Calculated properties

When In3PAsSb in Imm2 (ε_biax = +1.5% in the (100) plane) is calculated with DFT-PBE, the average volume per atom is 31.3 A^3/atom.